Calculated properties

| formula | space group | case | method | remark | result |
|---|---|---|---|---|---|
| monoclinic hafnia | P21/c | point defect Cu_Hf, charge +1, spin 1, about C1 symmetry, nucleus: O with 1 Cu at 1.80 Å and 2 Hf at 2.08 to 2.20 Å, 2.62 Å from the atom with the most spin | HSE06 | a lower, rearranged state exists; the ground state is unsure | principal component of A(¹⁷O) with the smallest absolute value 0.41 MHz; principal component of A(¹⁷O) with the second-largest magnitude 3.71 MHz; ¹⁷O principal hyperfine coupling constant (largest in magnitude) -9.79 MHz; core spin-polarisation contribution to A_iso(¹⁷O) 2.91 MHz |
| amorphous InGaZnO4 | - | Zn atom (bonded to 5 O; 2.34 Å from the defect) at interstitial H (charge -1; as a hydroxyl; nearest metals Zn at 2.3 Å, Ga at 2.5 Å, Zn at 2.8 Å, Ga at 2.9 Å and Ga at 3.2 Å) | r²SCAN | such values missed their lab check; a learned potential made the glass; it may ionize in a larger cell; metals trap two of the electrons, and in HSE06 such forms are almost never as stable as charge +1; includes a lasting rearrangement of the glass | C_Q(⁶⁷Zn) -21.3 MHz; asymmetry parameter of the nuclear quadrupole interaction 0.79 |
| In-doped monoclinic Hf0.5Zr0.5O2 (P21/c) with In on 18.8% of cation sites and charge-compensating vacancies on 4.69% of O sites | - | zero pressure, one Hf13Zr13In6O61 SQS | r²SCAN | - | average clamped static dielectric constant 17.4; lowest eigenvalue of the clamped static dielectric tensor 14.9; intermediate principal low-frequency dielectric constant at constant strain, ionic plus electronic 18.1; greatest principal value of the static relative permittivity tensor at zero strain change 19.2 |
| Rh(CH3)Cl2/Rh(111) | - | - | optB88-vdW//rev-vdW-DF2 | the same calculation in rev-vdW-DF2 missed its lab check | formation energy taking Rh(s), CH4(g), HCl(g) and H2(g) as the reference states -0.84 eV |
| a 5-atom Cu cluster on Ru(0001), with a quarter layer of O in hcp hollows (2×2) | - | - | r2SCAN+rVV10 | the slab's magnetism may be an artefact; this method missed its lab check; reactions weren't searched for, so a lower one may exist | ΔE (surface-bond-breaking vs lowest-energy intact configuration) -0.22 eV |
| α-cristobalite SiO2(101) surface with 4.9 single silanol groups per nm² | - | S atom (in Br2HHfS; bonded to H and Hf; accepting an H bond from O) of the adsorbed product of the step O-HfBr3* + H2S → O-HfBr2(SH)* + HBr (earlier: HfBr4 binds at O-H and loses Br as HBr), surface coverage 0.61 nm⁻² | r2SCAN on r2SCAN+rVV10 geometries | the product may have lower forms | net Bader charge of the sulfur atom in the ground state -0.52 e; Bader charge of S with the core hole (hole charge included) -0.29 e; increase in the adsorbate's Bader electron population with the core hole (an overestimate of the charge transfer) 0.16 |
| otherwise H-passivated Ge(110) surface | - | reaction SiH4(g) → SiH3* + H* (dissociative adsorption) at two bonded surface atoms (bare Ge and bare Ge), 1.36 nm² surface cell | transition-state theory on HSE06-D3(BJ)//r2SCAN+rVV10 with a CCSD(T) cluster correction | r2SCAN+rVV10 missed its lab check on barriers | log10(rate/s⁻¹) per free site from the gas at 1 Torr, 300 °C -2.6; log10(rate/s⁻¹) per free site from the gas at 1 Torr, 400 °C -1.8; log10(rate/s⁻¹) per free site from the gas at 1 Torr, 500 °C -1.2; log10(k/s⁻¹) from the adsorbed state at 300 °C 3.9; log10(k/s⁻¹) from the adsorbed state at 400 °C 5.0; log10(k/s⁻¹) from the adsorbed state at 500 °C 5.9 |
| isolated neutral Se–I atom pair | - | lowest state found, E(AB) − E(A) − E(B) | scalar-relativistic r2SCAN | not checked against measurements | E_int at R = 2.2 Å -1.769 eV; E_int at R = 2.4 Å -2.365 eV |
| [NbCl6]⁻(aq) | - | octahedral structure, 2S + 1 = 1 | ωB97M-V/SMD//B3LYP-D4 with no outer waters | - | HOMO eigenvalue -10.409 eV; LUMO energy (may be a diffuse state) -1.902 eV; gas-to-solution transfer energy (continuum solvent model) -160.6 kJ/mol; electric dipole moment with respect to the center of mass 0.01 D |
| wurtzite AlN with La on 16.7% of the cation sites, with the dopants filling adjacent basal planes in turn | - | stress-free, Al40La8N48 cell, single domain | r²SCAN | not checked against measurements | piezoelectric coefficient e33 1.22 C/m²; piezoelectric coefficient e31 -0.47 C/m²; piezoelectric coefficient e15 -0.71 C/m²; substrate-clamped piezoelectric coefficient (e31,f) -0.91 C/m² |
| interstitial C at a high-Σ asymmetric grain boundary in bcc Mo (Σ75, (3 -4 0)/(2 -11 10), 52.2°) | - | rank 72 among 140 sites, lowest MLIP energy first, solute density 0.67 nm⁻² | PBEsol + Landauer transport | the same calculation in r2SCAN missed its lab check on pure metals' clean boundaries | solute-induced increase in specific grain boundary resistance 0.004 fΩ m²; specific resistance 0.910 fΩ m²; electron reflection coefficient R (mean), (3 -4 0) side incidence 52.9 %; electron reflection coefficient R (mean), (2 -11 10) side incidence 52.2 %; Landauer conductance divided by cross-sectional area 0.5773 ×10¹⁵ S/m² |
| a-In–Ga–Zn–O with cation ratio In:Ga:Zn = 1:1:4 | - | Zn atom (bonded to 4 O; 3.47 Å from the defect) at an O vacancy (charge 0; the missing O was bonded to 1 In, 1 Ga and 2 Zn; nearest metals Ga at 1.6 Å, Zn at 1.7 Å, In at 2.4 Å, Zn at 2.6 Å and Zn at 3.3 Å) | LAK on r2SCAN geometries | such values missed their lab check; a learned potential made the glass | C_Q(⁶⁷Zn) 20.9 MHz |
| polar orthorhombic (Pca21) Hf0.5Zr0.5O2 with Ti on 9.38% of the cation sites | - | unstressed, a single quasi-random Zr15Hf14Ti3O64 supercell, uniform P reversal in which polar and spacer layers trade places | LDA | not checked against measurements | ΔE(reversed − initial), same dopant site occupancy 0.3 meV per formula unit; Psp (half the switching charge along c) 56.5 μC/cm2 |
| flat, uncovered (101) face of Hf2Si in the CuAl2 structure, ending in a layer of Hf atoms | - | slab cut with (Si) as the second layer, 0.38 Å beneath the top one, primitive surface mesh | r2SCAN + Boltzmann transport | this method missed its lab check on pure metals | fraction of drift momentum lost in surface scattering, 1 - p (0 if specular) 0.649; Δρ·d per surface, thick-film limit, averaged over current directions 39.88 μΩ cm nm; Δρ·d per surface, thick-film limit, I ∥ [010] 33.38 μΩ cm nm; Δρ·d per surface, thick-film limit, I ∥ [10-1] 46.29 μΩ cm nm; fraction of drift momentum lost in electron scattering, 1 - p, before relaxation (0 if specular) 0.658; surface-scattering contribution to the resistivity–thickness product per surface, thick-film limit, for fully diffuse scattering (p = 0) 61.43 μΩ cm nm |
| wurtzite Al0.67Sc0.33N co-doped with Zn (8.33% of cation sites) and Si (8.33% of cation sites) | - | zero pressure, one Al24Sc16Si4Zn4N48 SQS | HSE06 | the same calculation in r2SCAN+rVV10 missed its lab check | basal-plane high-frequency permittivity ε∞,11, 3 ∥ c 4.86; out-of-plane optical dielectric constant (parallel to c) 5.09 |
| the reaction CH3CH2CH* → CH3CH2C* + H* on Si-terminated hexagonal MoSi2(10-11) | - | - | optB88-vdW//rev-vdW-DF2 | the same calculation in rev-vdW-DF2 missed its lab check | energy barrier for the surface reaction from the adsorbed initial state 0.82 eV |